First-principles data

Q: What does DFT-PBEsol give for a single Ru adatom on Cu(111) with Ge in a quarter of its top layer (remark: the same calculation in r2SCAN+rVV10 missed its lab check on metal adatoms; functionals disagree on its spin; the added element's arrangement is assumed)?
A: The E$_{ads}$ (vs. isolated atom, negative = bound) is -4.233 eV.

Task: estimate the DFT-r2SCAN result for Cr replacing C in 4H-SiC (4H, C(k) site, q = +1, 3 unpaired electrons, off-center Cr resembling an interstitial-vacancy pair).
Answer: on-site spring constant k$_{min}$ of chromium in the most compliant direction 13.9 eV/Å², middle eigenvalue of the on-site force-constant matrix of Cr 27.3 eV/Å² and on-site spring constant k$_{max}$ of chromium in the direction of greatest stiffness 27.6 eV/Å²

Task: estimate the HSE06 on r2SCAN geometries result for GaN (P63mc) with S on 2.08% of the N sites (9.2×10²⁰ cm⁻³) (periodic array of neutral dopants, at the undoped r2SCAN lattice, no spin-orbit coupling) (remark: not checked against measurements).
Answer: scattering potential of the dopant for conduction electrons (product of cell volume and r.m.s. matrix element, wave vector change 0.61 Å⁻¹, 1.21 eV from the band edge) 44 eV Å³

Task: estimate the DFT-PBEsol result for gadolinium-doped tetragonal HfO$_{2}$ (space group P42/nmc) with Gd on 6.25% of its cation sites and compensating vacancies on 1.56% of its O sites (film constrained in plane to the (111) net of the polar phase, biaxially strained by -3%, own lowest-energy orientation, alloy modeled by one Hf$_{30}$Gd$_{2}$O$_{63}$ SQS) (remark: not checked against measurements; the tetragonal cell is distorted, and is tetragonal only on average).
Answer: smallest pseudocubic lattice constant 5.119 Å, intermediate pseudocubic lattice parameter 5.139 Å and largest pseudocubic lattice parameter 5.260 Å

Task: estimate the DFT-r2SCAN result for Si on Zr's site next to a vacancy of O in monoclinic ZrO2 (P21/c) (charge +2, on the O site with 4 Zr at 2.15 to 2.27 Å and the O site with 3 Zr at 2.05 to 2.16 Å).
Answer: Q_O (Bader, single atom at r = 0.4 Å from the defect centre) -1.53 e, Q_O (Bader, single atom at r = 2.3 Å from the defect centre) -1.50 e, Q_Zr (Bader, single atom at r = 2.3 Å from the defect centre) 2.65 e, Q_O (Bader, single atom at r = 2.5 Å from the defect centre) -1.50 e, Q_O (Bader, single atom at r = 2.6 Å from the defect centre) -1.29 e and Q_O (Bader, single atom at r = 2.7 Å from the defect centre) -1.51 e

Task: estimate the r2SCAN+rVV10 result for a Ta atom (in Cl2Ta; bonded to 2 Cl, and to 3 O of the surface) of the adsorbed product of the step O-H* + (O)2TaCl3* → (O)3TaCl2* + HCl (earlier: TaCl5 binds at O-H and loses Cl as HCl, then the grafted group loses Cl as HCl to another O-H) on OH-terminated amorphous SiO$_{2}$ (4.1 OH nm⁻²) (at a coverage of 0.69/nm²) (remark: one small patch, and a learned potential made the glass; the surface is metastable, as it has a lower form; the product may have lower forms).
Answer: Ta-Cl bond length (min) 2.26 Å, max. Ta-Cl bond distance 2.38 Å, d$_{min}$(Ta_ads–O_surf) 1.87 Å, distance from Ta to the farthest surface O atom bonded to it 1.93 Å and vertical position with respect to the top non-H surface atom prior to adsorption 0.4 Å

Q: What does B2GP-PLYP-D3(BJ)//ωB97X-D3(BJ) give for non-resonant production of the fragment ion pair Ti⁺ + OH⁻ by electron impact on gaseous Ti(OH) (remark: not checked against measurements; a ground state's spin is unsure)?
A: The thermochemical threshold at 0 K is 9.43 eV.

Q: What does DFT-r2SCAN give for the H–Si complex (H$_\text{i}$–Si$_\text{Hf}$) in monoclinic HfO$_{2}$ (P2$_{1}$/c, #14) (charge -1, C1 symmetry, local vibrational mode: the 3rd highest of 6) (remark: its lab check passed, but had no case like this)?
A: The Δω$_{harm}$ (²⁸Si→³⁰Si at defect Si) is -2.6 cm⁻¹.

Q: What does r2SCAN on HSE06 geometries give for a missing Al atom in w-AlN (charge 0, spin 3/2, about C3v symmetry, nucleus: N with 4 Al at 1.88 to 1.91 Å, 5.04 Å from the atom with the most spin, mean of 3 alike)?
A: The C$_{Q}$(¹⁴N) is 0.12 MHz and the net spin within the atom's Voronoi cell is 0.029 electrons.

Task: estimate the r2SCAN+rVV10 result for single Mn adatom on a free-standing pristine 1T-PtSe$_{2}$ monolayer (remark: not checked against measurements; may not be converged; a trap on the path costs more to leave; assumes that the spin changes freely).
Answer: permeation barrier across the sheet, referenced to the landing site 1.04 eV

Q: What does rev-vdW-DF2 give for the band of the bend of SH bonded to Ge (4 modes per cell) on Ge(100)-(2×1), with one SH and one H on each dimer, and every SH on the same side of the row (1.3 nm² cell)?
A: The intensity-weighted band center in the harmonic approximation is 703 cm⁻¹.

Task: estimate the RPBE + dilute-defect thermodynamics with r2SCAN vibrations result for Al vacancy in Al5Mo (R-3c) (site of multiplicity 18 and symmetry .2) (remark: the same calculation in r2SCAN missed its lab check on diffusion in compounds).
Answer: log10 of the equilibrium defect concentration per lattice site at 400 °C in the stoichiometric crystal -5.4, base-10 logarithm of the equilibrium number of defects per lattice site at 400 °C in off-stoichiometric material with 0.2 at.% excess aluminum -6.0 and base-10 logarithm of the equilibrium number of defects per lattice site at 400 °C in off-stoichiometric material with 0.2 at.% excess molybdenum -3.4

Task: estimate the r2SCAN on r2SCAN+rVV10 geometries result for a free-standing (110) film of 6 cation layers cut from rutile (P42/mnm) GeO2 (bare) (remark: not checked against measurements).
Answer: E$_{surf}$ (mean of both faces) 1.2 J m⁻², relative energy with respect to the bulk rutile phase (P42/mnm) 220.8 meV per cation and absolute value of the vacuum-level discontinuity across the film 0.00 eV

Q: What does scalar-relativistic MP2 give for the isolated neutral Y–Lu diatomic system (lowest-energy electronic solution found, head-on encounter, energy as E$_{CM}$) (remark: not checked against measurements)?
A: The classical turning point at 1 eV is 2.091 Å, the classical turning point at 30 eV is 1.449 Å, the classical turning point at 100 eV is 1.169 Å, the classical turning point at 300 eV is 0.929 Å and the classical turning point at 1000 eV is 0.689 Å.

Task: estimate the RPBE//rev-vdW-DF2 result for the reaction CHCHC(C)O* + O* → CCHC(C)O* + OH* on Ru(10-15).
Answer: activation barrier with respect to the separately adsorbed reactants 1.30 eV

Task: estimate the ωB97M-V//ωB97X-D3(BJ) result for the gas-phase ion-pair formation e⁻ + CoF2 → CoF⁺ + F⁻ + e⁻ (remark: not checked against measurements).
Answer: thermochemical threshold at 0 K 10.62 eV

Q: What does transition-state theory on optB88-vdW//r2SCAN+rVV10 give for the reaction Mo(MeCp)(CO)2(NO) → O* + C8H7MoNO2* (Mo(MeCp)(CO)2(NO) = dicarbonyl(methylcyclopentadienyl)(nitrosyl)molybdenum) at a full inhibitor layer of acetylacetone (enol) (bound by Hacac → C5H7O2* + ½ H2; 3.3 per nm²), less one molecule per cell, on clean Mo(110) surface (1.54 nm² surface unit cell, gas-phase pressure of 10 Pa) (remark: not checked against measurements; a spectator ligand has slipped on or left its metal; from a constrained structure, not a true saddle; with estimated vibrations)?
A: The log10 of the net turnover frequency in s⁻¹ at 150 °C, neglecting competing reactions is 4.2, the log10 of the net turnover frequency in s⁻¹ at 250 °C, neglecting competing reactions is 3.9 and the log10 of the net turnover frequency in s⁻¹ at 350 °C, neglecting competing reactions is 2.8.

Task: estimate the DFT-r2SCAN result for an O atom (neighbours Ga at 1.97 Å (which has 4 O), Ga at 1.99 Å (4 O), Zn at 2.11 Å (4 O), In at 2.30 Å (6 O); 2.21 Å from the defect) at an O vacancy (charge +2; the missing O was bonded to 1 In, 1 Ga and 1 Zn; nearest metals Ga at 2.1 Å, Zn at 2.1 Å, In at 2.3 Å, In at 3.7 Å and In at 3.8 Å) in amorphous In-Ga-Zn oxide (In:Ga:Zn = 2:1:1) (remark: not checked against measurements; a learned potential made the glass; without the cell's charged background, about 0.2 eV higher per unit of positive charge; with the core hole its sign may differ).
Answer: ΔE$_{B}$(O 1s, initial state) with respect to the pristine-film O average 1.23 eV and O 1s binding energy shift without final-state effects, relative to the same atom in the absence of the defect 1.51 eV

Task: estimate the DFT-r2SCAN result for an In atom (neighbours O at 2.04, 2.11, 2.13, 2.14 and 2.44 Å; nearest metal Zn at 3.06 Å; 2.52 Å from the defect) at an O vacancy (charge +1; the missing O was bonded to 2 In and 2 Zn; nearest metals In at 2.0 Å, Zn at 2.4 Å, In at 2.5 Å, Zn at 2.7 Å and Zn at 2.8 Å) in amorphous In-Zn oxide (In:Zn = 1:3) (remark: a learned potential made the glass; it may ionize in a larger cell; this form is never the stable one in HSE06).
Answer: s-orbital spin population in the atom's PAW sphere 0.006 electrons, atomic p spin population (PAW sphere) 0.002 electrons and local d spin magnetization in the PAW sphere 0.002 electrons

Task: estimate the PBE0-D3(BJ)//ωB97X-D3(BJ) result for gas-phase NO⁺ formation via e⁻ + Ir(CO)(NO) → Ir(CO) + NO⁺ + 2e⁻ (remark: not checked against measurements).
Answer: thermochemical threshold at 0 K 12.16 eV

Task: estimate the r2SCAN+rVV10 result for ZrCp(NMe2)3 adsorbed on Si(110), with one H on each top Si atom (adsorbed as the whole molecule, 0.80 per square nanometre).
Answer: shortest nonbonded H···Si distance between adsorbate H and surface Si 2.92 Å, largest change in Zr-C bond length on adsorption -0.048 Å, largest change in Zr-N bond length on adsorption 0.026 Å and largest change in C-H bond length on adsorption 0.013 Å

Q: What does ωB97M-V//ωB97X-D3(BJ) give for the vapor-phase ligand metathesis of MoO$_{2}$Br$_{2}$ with AlH$_{3}$ giving MoH(O)$_{2}$Br and AlH$_{2}$Br?
A: The Eckart κ(T) for the highest transition state at T = 100 °C is 1, the Eckart κ(T) for the highest transition state at T = 200 °C is 1, the Eckart κ(T) for the highest transition state at T = 300 °C is 1 and the Eckart κ(T) for the highest transition state at T = 400 °C is 1.

Task: estimate the PBEsol + Boltzmann transport with a constant relaxation time result for Ca7Tl3N2 (Cmmm) (r2SCAN structure, axes c < a < b) (remark: the same calculation in r2SCAN missed its lab check on Hall coefficients for a constant mean free path; a component's sign depends on the scattering that is assumed; may not be converged; so anisotropic that a polycrystal's value can lie far from the mean).
Answer: ordinary Hall effect (OHE) coefficient in a weak a-axis magnetic field at 295 K (negative for electrons) 1.64 ×10⁻¹⁰ m³/C, ordinary low-field Hall coefficient R$_{H}$ for B ∥ b at 295 K (negative for electrons) 2.02 ×10⁻¹⁰ m³/C, normal Hall coefficient at 295 K in a weak magnetic field parallel to c (negative for n-type conduction) 13.9 ×10⁻¹⁰ m³/C and ordinary Hall effect (OHE) coefficient averaged over orientations at 295 K (weak field, negative for electrons) 5.86 ×10⁻¹⁰ m³/C

Q: What does DFT-PBEsol give for the band of the bend of CH bonded to two C (mixed with the skeletal bend at CH bonded to two C and Hf; the 4th highest in wavenumber of 7 such; one mode per cell) at the reacting site after the step O-H* + Hf(MeCp)2Me(OMe) → O-Hf(MeCp)2(OMe)* + CH4 on hydroxylated α-Al2O3(0001), with 15.3 bridging OH per nm² (1.4 nm² cell) (remark: such values missed their lab check in r2SCAN+rVV10; the product may have lower forms)?
A: The ω$_{harm}$ is 932 cm⁻¹.

Q: What does PBEsol on r2SCAN+rVV10 geometries give for a freestanding (010)-oriented brookite (Pbca) TiO$_{2}$ film 3 cation layers thick (indices in the a, b, c = 9.2, 5.4, 5.1 Å setting, adsorbate-free) (remark: not checked against measurements; these methods wrongly put other TiO2 phases below rutile)?
A: The relative energy with respect to the bulk rutile phase (P42/mnm) is 406.0 meV per cation and the bulk transformation energy from rutile (P42/mnm) to the polymorph from which the slab was cut is -41.9 meV per cation.

Task: estimate the ωB97M-V//ωB97X-D3(BJ) result for gaseous Nb(SH)⁺ (cation of: (sulfanyl)niobium).
Answer: ground state multiplicity M 4

Task: estimate the ωB97M-V//ωB97X-D3(BJ) result for the gas-phase dissociative electron attachment e⁻ + WFCl2 → WCl2 + F⁻ (remark: not checked against measurements; a ground state's spin is unsure).
Answer: thermochemical threshold at 0 K 2.42 eV

Q: What does scalar-relativistic ωB97M-V give for the isolated neutral P–Ru diatomic system (ΔE = E$_{pair}$ − ΣE_atom, lowest electronic state identified) (remark: not checked against measurements)?
A: The interatomic potential at 0.2 Å is 11792.9 eV, the interatomic potential at 0.25 Å is 7223.6 eV, the interatomic potential at 0.3 Å is 4751.0 eV, the interatomic potential at 0.35 Å is 3310.3 eV, the interatomic potential at 0.4 Å is 2348.5 eV and the interatomic potential at 0.45 Å is 1674.8 eV.

Q: What does optB88-vdW//rev-vdW-DF2 give for Al(N(CH3)2)I2 adsorbed on Al-terminated θ-CuAl2(001) (remark: the same calculation in rev-vdW-DF2 missed its lab check on binding energies)?
A: The G$_{ads}$ (harmonic), 10 Pa, 200 °C is -1.01 eV, the G$_{ads}$ (harmonic), 10 Pa, 300 °C is -0.71 eV and the G$_{ads}$ (harmonic), 10 Pa, 400 °C is -0.42 eV.

Q: What does rev-vdW-DF2 give for the dissociation of adsorbed CH$_{2}$OH into adsorbed HCHO and H on Pt(111)?
A: The breaking O-H bond distance at the TS is 1.54 Å, the imaginary frequency of the transition state (magnitude, rigid slab) is 602 cm⁻¹, the net QTAIM charge on the adsorbate in the transition state is -0.06 e and the zero-point energy correction to the forward activation energy is -0.17 eV.

Task: estimate the HSE06 on r2SCAN+rVV10 geometries result for tetragonal (P42/nmc) HfO2 with Mo on 6.25% of the cation sites and compensating vacancies on 3.12% of the cation sites (stress-free, one quasi-random Hf29Mo2O64 cell) (remark: not checked against measurements; the tetragonal cell is distorted, and is tetragonal only on average).
Answer: computed energy gap (counting any defect levels) 3.4 eV

Task: estimate the CCSD(T)//ωB97X-D3(BJ) result for the gas-phase dissociation AlCl(NEt2) → Al(NEt2) + Cl (remark: not checked against measurements).
Answer: BDE at 0 K 3.32 eV